{"compound": "a-SiO2 (4.1 OH/nm²)", "system": "RuO4 adsorbed on a full inhibitor layer of benzotriazole (bound by benzotriazole + OH* → C6H4N3* + H2O; 2.1 per nm²), 1.45 nm² supercell", "method": "transition-state theory on optB88-vdW//r²SCAN+rVV10", "remark": "not checked against measurements; one patch of a glass that a learned potential made; the slab has a lower form; with estimated vibrations", "Arrhenius E_des for intact molecular desorption at 250 °C [eV]": 0.61, "common logarithm of k_des in s⁻¹ for the molecularly adsorbed species leaving intact at 150 °C": 8.1, "common logarithm of k_des in s⁻¹ for the molecularly adsorbed species leaving intact at 250 °C": 9.5, "common logarithm of k_des in s⁻¹ for the molecularly adsorbed species leaving intact at 350 °C": 10.4}
{"compound": "amorphous Si3N4 with surface densities of 4.3 NH2 and 4.3 NH per nm²", "system": "Hf(NO3)4 adsorbed, 1.16 nm² supercell", "method": "transition-state theory on optB88-vdW//r²SCAN+rVV10", "remark": "not checked against measurements; one patch of a glass that a learned potential made; the slab has a lower form", "Arrhenius E_des for intact molecular desorption at 250 °C [eV]": 1.77, "common logarithm of k_des in s⁻¹ for the molecularly adsorbed species leaving intact at 150 °C": -1.5, "common logarithm of k_des in s⁻¹ for the molecularly adsorbed species leaving intact at 250 °C": 2.6, "common logarithm of k_des in s⁻¹ for the molecularly adsorbed species leaving intact at 350 °C": 5.3, "common logarithm of k_des in s⁻¹ for the molecularly adsorbed species leaving intact at 450 °C": 7.2}
{"compound": "a-Al2O3 (7.2 OH/nm²)", "system": "tris(dimethylamino)(methyl)silane adsorbed, 1.11 nm² supercell", "method": "transition-state theory on r²SCAN+rVV10", "remark": "not checked against measurements; one patch of a glass that a learned potential made; the slab has a lower form", "Arrhenius E_des for intact molecular desorption at 250 °C [eV]": 1.02, "log10 of the frequency factor for molecular desorption in s⁻¹ at 250 °C": 21.5, "common logarithm of k_des in s⁻¹ for the molecularly adsorbed species leaving intact at 150 °C": 9.4, "common logarithm of k_des in s⁻¹ for the molecularly adsorbed species leaving intact at 250 °C": 11.7}
{"compound": "a-HfO2 (6.7 OH/nm²)", "system": "tetrakis(dimethylamido)hafnium adsorbed on a full inhibitor layer of chlorotrimethylsilane (bound by SiMe3Cl + H* → SiC3H9* + HCl; 2.5 per nm²), less one molecule per cell,, 1.19 nm² supercell", "method": "transition-state theory on optB88-vdW//r²SCAN+rVV10", "remark": "not checked against measurements; one patch of a glass that a learned potential made; with estimated vibrations", "Arrhenius E_des for intact molecular desorption at 250 °C [eV]": 1.26, "common logarithm of k_des in s⁻¹ for the molecularly adsorbed species leaving intact at 150 °C": 4.1, "common logarithm of k_des in s⁻¹ for the molecularly adsorbed species leaving intact at 250 °C": 7.0, "common logarithm of k_des in s⁻¹ for the molecularly adsorbed species leaving intact at 350 °C": 8.9}